ordered GeSe0.5Te0.5 (R3m, #160) / vdW-DF-cx / effective mass of electrons: 0.21 m_e
Cd6S5Se (C222, #21) / r²SCAN / effective mass of electrons: 0.14 m_e
AgCaScSrTe4 (P2/m, #10) / r²SCAN (remark: doubtful) / effective mass of electrons: 0.48 m_e
Al5O36Sc3Y16 (P1, #1) / r²SCAN / effective mass of electrons: 0.61 m_e
S2Sn (R-3m, #166), 2D sheet, 2 layers / r2SCAN+D3(BJ) / effective mass of electrons: 0.37 m_e
ordered SnS0.5Se1.5 (P2/m, #10) / r2SCAN+D3(BJ) (remark: doubtful) / effective mass of electrons: 0.56 m_e
AgBSe2 (P-1, #2), 2D sheet, 1 layer / r2SCAN+rVV10 / effective mass of electrons: 0.56 m_e
CaGe2S8Sr3 (C2, #5) / LMBJ / effective mass of electrons: 0.61 m_e
Bi2O2BrI (P4mm) / mTASK / effective mass of electrons: 0.38 m_e
GaIn2P2Sb (Imm2, #44) / r²SCAN / effective mass of electrons: 0.06 m_e
K2MgS4Zr (P2/m, #10) / MVS / effective mass of electrons: 0.65 m_e
Ge2H3In3SnSr3 (R3, #146) / GGA-PBEsol / effective mass of electrons: 0.24 m_e
AgBa2Bi2LiS2Se4 (Amm2, #38) / r²SCAN / effective mass of electrons: 0.35 m_e
Ga5Ge6O30Sc7 (P1, #1) / GGA-PBEsol / effective mass of electrons: 0.41 m_e
NO2SrTa (I4cm, #108) / GGA-PBEsol / effective mass of electrons: 0.51 m_e
RbKCl2 (Fm-3m) / GGA-PBEsol / effective mass of electrons: 0.37 m_e
BeCd2S4Zn (R3m, #160) / r²SCAN / effective mass of electrons: 0.22 m_e
NaPRb2 (P63/mmc, #194) / PBEsol+D3 (remark: doubtful: the gap is so narrow that the bands may be inverted) / effective mass of electrons: 0.11 m_e
Mg5S2Se2Te (Cm, #8) / r²SCAN (remark: doubtful) / effective mass of electrons: 0.31 m_e
CdPbS3SeSn2 (Cm, #8) / GGA-PBEsol (remark: doubtful: the gap is so narrow that the bands may be inverted) / effective mass of electrons: 0.21 m_e
Bi2LaAlO6 (R3) / r²SCAN / effective mass of electrons: 0.79 m_e
Al7BSb8 (Imm2, #44) / HSE / effective mass of electrons: 0.19 m_e
HgSe2TeZn2 (P3m1, #156) / r2SCAN+rVV10 / effective mass of electrons: 0.05 m_e
Zn4SnSi3P8 (C2) / GGA-PBEsol (remark: doubtful) / effective mass of electrons: 0.43 m_e
KNa3Nb4O12 (Im-3m) / GGA-PBEsol (remark: doubtful) / effective mass of electrons: 0.38 m_e
H3LiO6Si2 (Fdd2, #43) / r2SCAN+D3(BJ) / effective mass of electrons: 0.51 m_e
Al2Se5 (C2/m, #12), 2D sheet, 2 layers / DFT-LDA / effective mass of electrons: 0.25 m_e
AlO3Sn (P-31m, #162) / GGA-PBEsol / effective mass of electrons: 0.31 m_e
As2Cs2In2O (C2/m, #12) / MS-PBEl / effective mass of electrons: 0.19 m_e
Mg2O8V2Zn (C2/m, #12) / DFT-LDA (remark: doubtful) / effective mass of electrons: 3.95 m_e
ScSe2 (P-1), sheet, 2 layers / HSE06+D3 (remark: doubtful) / effective mass of electrons: 0.84 m_e
AlGaSSe (P-3m1, #164) / rVV10 / effective mass of electrons: 0.52 m_e